* YSc$_{6}$Se$_{7}$S (Pmm2), well-separated dopants: r2SCAN shortest S–S distance 6.665 Å
* Li$_{3}$Tl$_{12}$S$_{2}$F$_{13}$ (P1), near configuration: PBEsol shortest S–S distance 2.104 Å
* Hg$_{2}$Zn$_{6}$Se$_{5}$STe$_{2}$ (P1), near configuration: HSE06 shortest S–S distance 3.982 Å